First-principles data

| compound | system | method | remark | soft-mode frequency along a [cm-1] | soft-mode frequency along b [cm-1] | soft-mode frequency along c [cm-1] | soft-mode share of the ionic permittivity along a | soft-mode share of the ionic permittivity along b | soft-mode share of the ionic permittivity along c |
|---|---|---|---|---|---|---|---|---|---|
| 8-formula-unit SrTiO₃ perovskite supercell with 4 Ba substituted for Sr | one quasi-random cell, (001) film at -3% biaxial strain, space group P42mc, pseudocubic axes a ≤ b | r2SCAN+rVV10 | this method missed its lab check; for one orientation of the dopants; the cell is polar, so this may be a frozen ferroelectric's response; r2SCAN+rVV10 missed a lab check of how strain shifts anatase's soft mode; omits the quantum motion that keeps real SrTiO3 non-polar | 179 | 179 | 169 | 0.15 | 0.15 | 0.41 |
| 4-formula-unit SrTiO₃ perovskite supercell with 1 Ba substituted for Sr | (110) film at -2% biaxial strain, space group Pmm2, pseudocubic axes a ≤ b | PBEsol | the same calculation in r2SCAN+rVV10 missed its lab check; functionals disagree on how polar it is; for one orientation of the dopants; the cell is polar, so this may be a frozen ferroelectric's response; r2SCAN+rVV10 missed a lab check of how strain shifts anatase's soft mode; omits the quantum motion that keeps real SrTiO3 non-polar | 58 | 58 | 135 | 0.10 | 0.10 | 0.49 |
| SrTiO₃ (perovskite, 4 f.u.) with 1 Mg-for-Ti and 2 Ta-for-Ti substitutions | lowest arrangement found, stress-free, space group P1, pseudocubic axes a ≤ b ≤ c | PBEsol | the same calculation in r2SCAN+rVV10 missed its lab check; omits the quantum motion that keeps real SrTiO3 non-polar | 54 | 20 | 20 | 0.83 | 0.95 | 0.61 |
| 8-formula-unit BaTiO₃ perovskite supercell with 5 Hf substituted for Ti | one quasi-random cell, stress-free, space group Amm2, pseudocubic axes a ≤ b ≤ c | PBEsol | the same calculation in r2SCAN+rVV10 missed its lab check; the cell is polar, so this may be a frozen ferroelectric's response; its symmetry isn't settled | 97 | 94 | 94 | 0.22 | 0.11 | 0.11 |
| TiO₂ (anatase, 8 f.u.) with Ga on 2 of the Ti sites and 2 Li in interstitial positions | lowest arrangement found, stress-free, space group P-1, the ideal anatase cell's axes a ≤ b | PBEsol | the same calculation in r2SCAN+rVV10 missed its lab check | 102 | 189 | 132 | 0.69 | 0.42 | 0.11 |
| (La, Al) co-doped Ruddlesden-Popper Sr₃Ti₂O₇ (1 La on Sr sites and 1 Al on Ti sites per 2 formula units) | lowest arrangement found, stress-free, space group Pm, the ideal Ruddlesden-Popper cell's axes a ≤ b | LDA | the same calculation in r2SCAN+rVV10 missed its lab check; functionals disagree on whether it's polar; its symmetry isn't settled | 16 | 16 | 209 | 0.48 | 0.48 | 0.14 |
| Ca₃Ti₂O₇ member of the Ruddlesden-Popper homologous series | (001) film at +2% biaxial strain, space group Cmc21, the ideal Ruddlesden-Popper cell's axes a ≤ b | LDA | the same calculation in r2SCAN+rVV10 missed its lab check; the cell is polar, so this may be a frozen ferroelectric's response; r2SCAN+rVV10 missed a lab check of how strain shifts anatase's soft mode | 143 | 143 | 211 | 0.29 | 0.29 | 0.11 |
| rutile TiO2 with 1 Ba for Ti and 2 F for O in 8 formula units | lowest arrangement found, stress-free, space group Imm2, the ideal rutile cell's axes a ≤ b | r2SCAN+rVV10 | this method missed its lab check; the rutile cell is partly reconstructed; undoped rutile TiO2 comes out much too soft | 214 | 214 | 232 | 0.33 | 0.33 | 0.37 |
| TiO₂ (anatase, 8 f.u.) with In on 2 of the Ti sites and 2 H in interstitial positions | lowest arrangement found, stress-free, space group P1, the ideal anatase cell's axes a ≤ b | r2SCAN+rVV10 | this method missed its lab check | 254 | 118 | 210 | 0.32 | 0.45 | 0.18 |
| 8-formula-unit anatase TiO₂ cell containing 1 Al_Ti and 1 F_O | lowest arrangement found, stress-free, space group Cm, the ideal anatase cell's axes a ≤ b | LDA | the same calculation in r2SCAN+rVV10 missed its lab check | 159 | 230 | 363 | 0.15 | 0.19 | 0.15 |
| perovskite-structured BaTiO₃ | (110) film clamped to the lattice of SrRuO3, space group Amm2, pseudocubic axes a ≤ b | r2SCAN+rVV10 | this method missed its lab check; the cell is polar, so this may be a frozen ferroelectric's response; r2SCAN+rVV10 missed a lab check of how strain shifts anatase's soft mode | 204 | 204 | 131 | 0.11 | 0.11 | 0.97 |
| rutile TiO₂–SnO₂ with (110) superlattice ordering | 2 and 2 cation planes in turn, stress-free, space group P-1, the ideal rutile cell's axes a ≤ b | r2SCAN+rVV10 | this method missed its lab check; undoped rutile TiO2 comes out much too soft | 234 | 234 | 64 | 0.30 | 0.40 | 0.25 |